Calculated properties

Q: What does vdW-DF-cx give for RuTiPb2O6 (Pmm2) (under biaxial strain of +1.6% in the (001) plane, other dimensions fixed)?
A: The net magnetization is 0.1 μ_B/atom.

Task: estimate the PBE result for bcc Fe (Im-3m).
Answer: net magnetization 2.2 μ_B/atom
Experiment gives it a saturation moment per atom of 2.22 μB (bulk).

Task: estimate the r2SCAN result for GdOs3Pb2 (P6/mmm) (at 3 GPa).
Answer: net magnetization 1.5 μ_B/atom

Task: estimate the SCAN result for CrZr2HfN4 (C2/m).
Answer: net magnetization 0.3 μ_B/atom

Q: What does LDA give for Co2Fe3V3 (P-4m2)?
A: The net magnetization is 1.0 μ_B/atom.

Task: estimate the PBE result for spinel In2MnO4 (under biaxial strain of +1.5% in the (001) plane, other dimensions fixed).
Answer: net magnetization 0.0 μ_B/atom

Task: estimate the PBEsol result for Ni9LaMg2 (R-3m) (-0.5% (0001) biaxial strain) (remark: doubtful).
Answer: net magnetization 0.2 μ_B/atom

Task: estimate the PBE+D3(BJ) result for ReV3S6Se2 (P3m1).
Answer: net magnetization 0.1 μ_B/atom